Within LDA, the (100) surface of stannite-type HgCu₂SiTe₄ (6.1-Å-thick slab) is found to have a valence band maximum below the vacuum level of 4.9 eV.
The (100) surface of CuAu₂Ca₂ (space group Immm) (8.4-Å-thick slab) was studied in r2SCAN, where its theoretical E_gap equals 0.0 eV.